DFT results

An O atom (bonded to 3 In and 1 Zn at 1.99 to 2.36 Å) in a-InGaZnO4 cooled at a rate of 3 × 10¹² K/s (defect-free, quenched sample 3) was studied in DFT-r2SCAN (remark: such values missed their lab check; a learned potential made the glass), where its ¹⁷O quadrupole coupling constant (C_Q) equals 3.18 MHz and its electric-field-gradient (EFG) asymmetry η equals 0.07.